DFT results

| compound | symmetry | theory | theoretical E_g^dir [eV] | theoretical energy gap including spin-orbit interaction [eV] |
|---|---|---|---|---|
| SrB2O4 | Pbcn | HSE06 | 6.94 | 6.83 |